According to DFT (r2SCAN), Ca replacing Zr next to C replacing O in monoclinic zirconium dioxide (space group #14) (energetically preferred configuration in each charge state) (remark: not checked against measurements) has an algebraically smallest eigenvalue of Pij, the elastic dipole tensor, in the +4 charge state with EF at the valence-band edge (positive if the crystal expands) of 15.4 eV, an elastic dipole tensor, middle principal component, q = +4, EF at VBM, positive if the defect expands the lattice of 18.7 eV and a largest principal value of the elastic dipole tensor in charge state +4 with the Fermi level at the VBM (positive for lattice expansion) of 24.2 eV.

According to r2SCAN with half a core hole, an O atom (neighbours Ga at 1.81 Å (which has 4 O), Ga at 1.87 Å (6 O), Ga at 1.93 Å (5 O)) in a-In-Ga-O (cation ratio In:Ga = 1:2) (pristine structure from quench run 2, 1 eV line broadening, absolute energy scale set by the measured peak of ZnO) (remark: such values missed their lab check; a learned potential made the glass) has an onset energy of the oxygen K-edge NEXAFS spectrum at the 0.25 Mb level of 533.27 eV, a centre of gravity of the oxygen K-edge X-ray absorption spectrum over 528–548 eV of 539.77 eV, an oxygen K-edge absorption peak energy (1st of 4 peaks) of 536.2 eV, an energy of the 2nd of 4 maxima in the oxygen K-edge X-ray absorption spectrum of 538.9 eV, an oxygen K-edge NEXAFS peak position (3rd peak out of 4) of 541.1 eV and an energy of the 4th of 4 peaks in the oxygen K-edge X-ray absorption spectrum of 543.3 eV.

According to LAK on r2SCAN geometries, a Zn atom (bonded to 3 O; to 4 O without the defect; 3.24 Å from the defect) at interstitial H (charge -1; as H on metal; nearest metals Zn at 1.6 Å, Ga at 1.7 Å, Ga at 3.1 Å, Zn at 3.2 Å and Zn at 3.4 Å) in a-Ga-Zn-O (cation ratio Ga:Zn = 1:5) (remark: such values missed their lab check; a learned potential made the glass; usually not the lowest form at this charge) has a QCC C_Q for Zn-67 of 59.6 MHz.

At the LAK on r2SCAN geometries level, an O atom (neighbours Ga at 1.85 Å (which has 5 O), Ga at 1.88 Å (5 O), Ga at 1.94 Å (4 O); 2.62 Å from the defect) at an O vacancy (charge 0; the missing O was bonded to 3 Ga; nearest metals Ga at 1.5 Å, Ga at 1.6 Å, Ga at 2.1 Å, Ga at 3.3 Å and Ga at 3.4 Å) in a-In-Ga-O (cation ratio In:Ga = 1:5) (remark: such values missed their lab check; a learned potential made the glass) shows a ¹⁷O quadrupolar coupling constant C_Q of 5.57 MHz and an electric field gradient asymmetry parameter of 0.46.

According to DFT-PBEsol, the S–vacancy pair moving on the O sublattice in zircon-type hafnium silicate (path: the lowest for long-range travel, charge +2) (remark: not checked against measurements) has a barrier height for migration of 2.33 eV, a pressure derivative of the migration barrier, dE_m/dP of 3.9 Å3, a strain derivative of the migration barrier for biaxial strain in the (001) plane (tensile positive) of -6 meV/%, a (∂Em/∂ε)_min over orientations, uniaxial stress along [100], tension positive of -143 meV/% and a largest (most positive) strain coefficient of the migration energy among orientations, under uniaxial tension along [100] of 137 meV/%.

At the r2SCAN+rVV10 on r2SCAN geometries level, tungsten interstitial in amorphous GeS₂ (q = +2, EF = Eg/2 above the VBM, average of the lowest-energy sites of all cells) (remark: not checked against measurements; a learned potential made the glass; the guest binds to a flaw of the glass in some cells) shows an E_sol (ref. bulk W) of 0.45 eV and a solution energy referenced to the isolated W atom of -7.90 eV.

According to DFT (r2SCAN), an In atom (bonded to 6 O at 2.12 to 2.24 Å) in amorphous indium gallium zinc oxide with an atomic ratio of In:Ga:Zn = 1:4:1 (defect-free, melt-quenched sample 8) (remark: such values missed their lab check, which had only other elements; a learned potential made the glass) has a C_Q(¹¹⁵In) of -58 MHz and an electric field gradient asymmetry parameter of 0.38.

According to r2SCAN+rVV10, a free-standing (010) film of 6 cation layers cut from monoclinic (P21/c) Hf0.5Zr0.5O2 (Hf and Zr in alternate planes, at +3% biaxial strain, bare) (remark: not checked against measurements) has a magnitude of the vacuum potential step across the slab of 0.01 eV.

According to r2SCAN+rVV10 on rev-vdW-DF2 geometries, an ordered monolayer of the carboxylic acid C13H26O2 (R-COOH → RCOO* + H*, R = dodecyl, H* on a surface anion) on bare GeO₂(110) in the rutile structure (remark: not checked against measurements; sensitive to the slab's thickness; a small difference, which magnifies errors) has an incremental reaction energy per added molecule (2.80 → 3.74 nm⁻², negative if exothermic) of -3.0 eV.

At the r2SCAN-D4/SMD//B3LYP-D4 level, the HF-containing peracetic acid (aq) oxidation of the Ge-Si bond of GeH₂(OH)-SiH₃ (SiGe cluster model) (3 additional explicit water molecules, 1 M preassociated etchant, stepwise oxidation) (remark: this method missed its lab check; ωB97M-V's barriers for Ge and SiGe are far above those from measured etch rates) shows a Gibbs free energy of activation ΔG‡ at 25 °C for the greatest climb from the reactants or any previously reached minimum of 82.4 kJ/mol and a log10 of the Eyring rate constant per bond (s⁻¹) at 25 °C and 1 M preassociated etchant of -1.6.

According to rev-vdW-DF2, the reaction Rh(EtCp)(cod)* → Rh(cyclo[CCH2CH2CHCHCH2CH2CH])(EtCp)* + H* on Rh(211) precovered with 7.9 NH per nm² (1.78 nm² cell, cod: 1,5-cyclooctadiene) (remark: this method missed its lab check on clean surfaces' barriers) has an Ea from the adsorbed reactant of 0.65 eV.

At the r2SCAN+rVV10 level, a shorted capacitor of wurtzite Al0.86Sc0.14N (0001) between V-ended VN(111) electrodes (8 cation planes thick, ordered alloy with zigzag chains of the rarer cation, rock-salt VN strained to fit the film, abrupt single-domain model, planes counted from the interface that the polarization points away from) (remark: not checked against measurements) shows a PDOS of cation plane 1 at the Fermi level of 0.023 per eV per cation, a PDOS of cation plane 2 at the Fermi level of 0.0019 per eV per cation, a PDOS of cation plane 3 at the Fermi level of 0.00020 per eV per cation, a PDOS of cation plane 4 at the Fermi level of 2.7e-05 per eV per cation, a PDOS of cation plane 5 at the Fermi level of 7.2e-05 per eV per cation and a PDOS of cation plane 6 at the Fermi level of 0.00057 per eV per cation.

At the BEEF-vdW on rev-vdW-DF2 geometries level, an ordered monolayer of the carboxylic acid C7H5F9O2 (R-COOH → RCOO* + ½ H2, R = 1H,1H,2H,2H-perfluorohexyl) on (111) face of bare platinum (remark: this kind of calculation missed its lab check) shows a molecular areal density of lowest energy per molecule (candidates 2.5, 3 and 3.75) of 3.00 molecules/nm².

At the DFT-PBEsol level, the band of the Si-O stretch of O bonded to Hf and Si (mixed with the symmetric N-C stretch of CH3 bonded to N; Hf-O stretch of O bonded to Hf and Si; one mode per cell) at the reacting site after the step O-H* + Hf(NMe2)4 → O-Hf(NMe2)3* + HNMe2 on Si0.5Ge0.5(100), with OH on each dimer's Si and H on its Ge, on alternate sides of the row (1.2 nm² cell) (remark: one random arrangement of the alloy; the product may have lower forms) shows a vibrational frequency in the harmonic approximation of 989 cm⁻¹.

At the r2SCAN+rVV10 level, the band of the Si-O stretch of OH bonded to Si (mixed with the motion of the slab's own bonds; the lower in wavenumber of 2 such; 2 modes per cell) at the reacting site after the step O-H* + Si(nPr)(OMe)3 → O-Si(nPr)(OMe)2* + MeOH on SiO₂(101) (α-cristobalite, 4.9 single silanols/nm²) (A_cell = 1.6 nm²) (remark: the product may have lower forms) shows an average bond length for the stretching mode of 1.630 Å, a Cartesian interatomic force constant along the bond of 26.1 eV/Å² and a weight of the assigned motion in the band of 70 %.

According to harmonic transition-state theory on RPBE//rev-vdW-DF2, the reaction Zr(CH3O)(MeCp)(CH3)* → Zr(CH3O)(MeCp)* + CH3* on Si-terminated ZrSi2(021) (axes c < a < b) (remark: DFT didn't follow the whole path) has a log10 of the forward rate constant in s⁻¹ at 200 °C of 9.2, a log10 of the forward rate constant in s⁻¹ at 300 °C of 9.7, a log10 of the forward rate constant in s⁻¹ at 400 °C of 10.1 and a log10(k_rev/s⁻¹) at 300 °C, per site at unit coverages of -0.4.

According to B2GP-PLYP-D3(BJ)//ωB97X-D3(BJ), the gas-phase dissociative electron attachment e⁻ + Cu(acac)(py) → Cu(py) + acac⁻ (acac: acetylacetonato, py: pyridine) (remark: not checked against measurements) has a 0 K thermochemical threshold energy of 1.52 eV.

According to PBEsol on r2SCAN geometries, dissolved Mg in MoSi2 (space group I4/mmm) (rich limits set by the pure elements or spontaneous vacancies, ignoring other compounds) (remark: not checked against measurements; may not be converged with the cell's size; this route is in doubt) has an equilibrium interstitial diffusion activation energy Q in the Mo-rich limit, measured from its lowest-energy site of 7.34 eV and an equilibrium interstitial diffusion activation energy Q in the Si-rich limit, measured from its lowest-energy site of 6.44 eV.

At the rev-vdW-DF2 level, the band of the symmetric C-H stretch of CH3 bonded to three Mo (one mode per cell) at the reacting site after the step GaMe3 → GaMe2* + Me* on bare Mo(110) (1.1 nm² cell) (remark: not checked against measurements; the product may have lower forms) shows an integrated IR absorption intensity per cell, polarised along the surface normal of 0.5 km/mol.

At the RPBE level, a missing O atom near the SiO₂-on-4H-SiC interface on the polar faces (model 3) (1.9 Å into the amorphous SiO2 from interface 1, the Si face, (0001), of 4H-SiC against SiO2, total charge 0, reaction: Si-Si + H2 → Si-H + H-Si) (remark: one path at one site in one model; not checked against measurements) shows an apparent activation energy relative to the separated neutral site and gas-phase H₂ of 2.07 eV and a FS energy referenced to the separated reactants, neutral site and gas-phase H₂ of -0.21 eV.

At the hybrid DFT (HSE06) level, an added F atom (bonded to 1 Zr at 2.12 Å and 1 Hf at 2.12 Å with an angle of 122°; 0.4 Å into the orthorhombic Hf0.5Zr0.5O2 from the interface) at an O vacancy with added F (charge +1; 0.4 Å into the orthorhombic Hf0.5Zr0.5O2 from the interface) in a stack of (100)-oriented orthorhombic Hf₀.₅Zr₀.₅O₂ on amorphous SiO₂ (remark: one small model of the interface; the alloy is an ordered stand-in) shows a ground-state intrinsic atomic orbital (IAO) charge on the fluorine atom of -0.50 e.

According to DFT (r2SCAN), interstitial Na (Naᵢ) diffusion in niobium nitride (NbN) (space group #187) has a Bader charge of Na in the lowest-energy configuration of 0.68 e, a local magnetic moment on Na in the most stable configuration of 0 μ_B, a defect relaxation volume in the ground state of 14.0 Å3, a minimum Na-N distance in the ground state of 1.91 Å and a minimum Na-Nb distance in the ground state of 2.35 Å.

According to PBEsol ΔSCF on HSE06 geometries, an Al atom (bonded to 3 O at 1.73 to 1.84 Å and 1 Al at 2.46 Å; 1.6 Å from the defect's centre; 7.2 Å into the amorphous Al2O3 from the other interface) at an O vacancy (charge 0; 6.7 Å into the amorphous Al2O3 from the interface) in a stack of Al2O3 on Si(001) (remark: atoms' shifts narrowly missed their lab check; one small model of the interface; includes a wider rearrangement of the stack; the frozen core made Al's shifts 12% off in test molecules) has an Al 2p core-electron binding energy shift (ΔCEBE), zeroed at the interior average of the amorphous Al₂O₃ film without the defect of -1.40 eV, a ΔE_init(Al 2p) relative to the mean binding energy inside defect-free a-Al₂O₃ of -0.89 eV and an Al 2p binding energy shift arising from final-state effects, relative to the average line inside the amorphous Al₂O₃ in the absence of the defect of -0.51 eV.

At the HSE06+rVV10 on r2SCAN+rVV10 geometries level, one Cs atom on free-standing monolayer 1H-MoTe2 with one Te vacancy in the upper face (remark: the same calculation in r2SCAN+rVV10 missed its lab check) shows a binding strength at the deepest site, measured from the isolated atom (positive if bound) of 3.11 eV, a saddle-point energy for permeation relative to the free atom of 2.24 eV, an energy at the most stable site relative to an adatom on the pristine sheet of -1.32 eV and an energy difference between the penetration transition state and an adatom on the pristine sheet, positive if the transition state is higher of 4.02 eV.